PBEsol+D3(BJ) predicts that monoclinic KNaGe$_2$H$_6$ (space group Pm) (remark: doubtful: it includes the strain energy of another functional's geometry) has an energy of mixing from KGeH3 and NaGeH3 in the P21/m structure of 13.56 meV/atom.